Crystal & Space group & System & Functional & Remark & Result \\
\hline
added helium atom in amorphous Ti35Si22N43 & - & mean over cells, most stable site half filled in equilibrium with ideal He gas & RPBE on rescaled r2SCAN geometries & not checked against measurements; the glass itself settled at a site, which makes this unsure; a most stable site has a host atom moved to another place, and a lower one may have been missed; leaves out a cell whose lowest site has an imaginary mode; a learned potential made the glass & log10 of the gas pressure in bar (25 °C) 18.1; log10 of the gas pressure in bar (100 °C) 15.6; log10 of the gas pressure in bar (400 °C) 11.2 \\
cobalt disilicide & #225 & decohesion at a (111) layer of aluminum atoms substituting for silicon, fluorite lattice, Al sheet at 2.05 per nm² = 1 per 4 2D primitive cells, neutral cell, interplanar spacing at the cut 1.53 Å, Si termination on both cleaved faces, with Al sitting on the surface after cleaving and relaxation & r2SCAN & - & Bader charge of Al 1.59 e; shortest Al-Co distance 2.351 Å; height of Al above the outermost host atom 0.15 Å \\
layered hexagonal (held flat) ZnO with Ca on 8.33% of the cation sites & - & clamped to the wurtzite phase's (0001) plane at -1% biaxial strain, one quasi-random Zn44Ca4O48 cell & LDA & not checked against measurements & lattice constant a 3.198 Å; lattice constant c 4.859 Å \\
In2O3 in the amorphous state & - & In atom (bonded to 7 O; to 6 O without the defect; 2.59 Å from the defect) at interstitial H (charge -1; as a hydroxyl; nearest metals In at 2.6 Å, In at 2.7 Å, In at 2.7 Å, In at 2.9 Å and In at 2.9 Å) & LAK on r2SCAN geometries & such values missed their lab check, which had only other elements; a learned potential made the glass; metals trap two of the electrons, and in HSE06 such forms are almost never as stable as charge +1; includes a lasting rearrangement of the glass & quadrupole coupling C_Q of ¹¹⁵In 185 MHz \\
MoO2Cl2/Si-terminated Mo3Si(110) with an Mo precoverage of 17.7 nm⁻² & - & slab area 1.35 × 10⁻¹⁴ cm² per cell & optB88-vdW//rev-vdW-DF2 & the same calculation in rev-vdW-DF2 missed its lab check on clean surfaces; an adsorbed state may be short-lived; it may split as it lands & adsorption energy (negative if bound) -7.31 eV \\
amorphous In-Ga mixed oxide with a molar In-to-Ga ratio of 1:1 & - & O atom (bonded to 1 In and 2 Ga; 2.80 Å from the defect) at an O vacancy with one H 4.3 Å away (charge -1; as H on metal; the missing O was bonded to 1 In and 2 Ga; the metals nearest to the vacant site are Ga at 1.6 Å, Ga at 1.7 Å, In at 1.8 Å, Ga at 2.7 Å and Ga at 4.2 Å) & r2SCAN & not checked against measurements; a learned potential made the glass; metals trap two of the electrons, and in HSE06 such forms are almost never as stable as charge +1; without the cell's charged background, about 0.2 eV higher per unit of positive charge; with the core hole its sign may differ & initial-state O 1s binding-energy shift (relative to its element's mean in the defect-free film) -0.41 eV; initial-state O 1s binding-energy shift (relative to the same atom without the defect) -0.02 eV \\
near-interface V_In in a pseudomorphic In0.5Ga0.5As/InP(001) heterostructure & - & 6.7 Å into the InP from interface 1, at a site bonded to 4 P, Fermi level at the VBM of In0.5Ga0.5As, against tetragonal In & r2SCAN & one site in one model; the defect moves or rebonds away from this site; not checked against measurements & formation energy (charge +3) 4.04 eV; formation energy (charge +1) 3.28 eV; formation energy (charge 0) 3.85 eV \\
Ge-Ge bond oxidation by ClO⁻ in water (Ge cluster model GeH(GeH3)2-GeH3) & - & oxidation by a one-step mechanism, 1 mol dm⁻³ etchant, 3 explicit water molecules added & ωB97M-V/SMD//B3LYP-D4 & this method missed its lab check & Gibbs energy of the reactant complex relative to the separated reactants (25 °C) 25.3 kJ/mol; Gibbs energy of the transition state relative to the separated reactants (2 Ge-O bonds form, Ge-Ge breaks and O-Cl breaks, 25 °C) 123.2 kJ/mol; Gibbs energy of the product complex relative to the separated reactants (25 °C) -293.2 kJ/mol \\